Calculated properties

crystal	space group	system	observed	functional	result
TiS2	-	sheet, on the lattice of TiSe2	-	RPBE	electron affinity 5.62 eV
Hf2Zr3TaN6	P3m1	-1.5% biaxial strain in the (0001) plane	-	r2SCAN meta-GGA	strain normal to the (0001) plane 0.836 %
SiGe	R3m	-	Si0.5Ge0.5 (alloy, amorphous): optical gap = 1.45 eV (film, hydrogenated a-Si,Ge:H, about 50 at.% Ge, glow discharge, Tauc plot)	r2SCAN+rVV10	calculated band gap 0.67 eV
LiLa2RuO6	P21/c	-2.25% biaxial strain in the (010) plane, other dimensions held	-	vdW-DF2	calculated band gap 0.29 eV
ZrSiC2	Cm	at 1.5 GPa	-	DFT (PBE)	longest distance from Si to its first shell of neighbours 2.023 Å; change in volume -0.820 %
InCu7O4	C2/m	-	-	MACE-MPA-0 (machine-learned potential)	lowest optical phonon at the zone centre (negative if imaginary) 36.90 cm⁻¹
L10 CuNi	P4/mmm	+2% uniaxial strain along [100]	-	PET-MAD-S 1.6 (machine-learned potential)	lowest optical phonon at the zone centre (negative if imaginary) 214.4 cm⁻¹
PtNi5	P-3m1	-	-	DFT (PBE)	density of states within about 0.2 eV of the Fermi level 1.594 states/eV per atom; spin polarisation near the Fermi level -78.02 %; largest spin moment on one atom 0.728 μB
PbZn3Te4	P3m1	-	-	optB88-vdW	volume 33.9 Å³/atom
La2NiZn10	I4/mmm	-	-	DFT (PBE)	formation energy -0.26 eV/atom
ZrPtNi2Si4	Pm	at 8 GPa	-	DFT (PBEsol)	density of states within about 0.2 eV of the Fermi level 0.365 states/eV per atom
Sn5C3	P-43m	-	-	r2SCAN meta-GGA	calculated band gap 0.00 eV